Calculated properties

t-HfO2 (101) slab in vacuum (P42/nmc, 6 cation layers), indexed with a = 3.6 Å, b = 3.6 Å, c = 5.2 Å, no adsorbates, Gd-doped in the second cation layer, 2 Gd on Hf sites and 1 O vacancy per 45 Å² cell by LDA on r2SCAN+rVV10 geometries (remark: the same calculation in r2SCAN+rVV10 missed its lab check; the doped film is only metastable; the doped film is only metastable with the dopants in the middle) → segregation energy relative to the film center (negative if favorable) -0.481 eV per Gd
M-phase (P21/c) Hf0.5Zr0.5O2 (-111) film with 6 layers of metal ions and vacuum on both sides, Hf and Zr in alternate planes, bare, doped with 2 Gd for Hf and 1 O vacancy per 44 Å² cell, dopants in the outermost cation layer by one-shot HSE06 on r2SCAN+rVV10 orbitals and geometries (remark: the same calculation in r2SCAN+rVV10 missed its lab check) → segregation energy relative to the film center (negative if favorable) -1.122 eV per Gd
t-ZrO2 (101) slab in vacuum (P42/nmc, 6 cation layers), indexed with a = 3.6 Å, b = 3.6 Å, c = 5.2 Å, no adsorbates, Gd-doped in the second cation layer, 2 Gd on Zr sites and 1 O vacancy per 45 Å² cell by one-shot HSE06 on r2SCAN+rVV10 orbitals and geometries (remark: the same calculation in r2SCAN+rVV10 missed its lab check; the doped film is only metastable with the dopants in the middle) → segregation energy relative to the film center (negative if favorable) -0.432 eV per Gd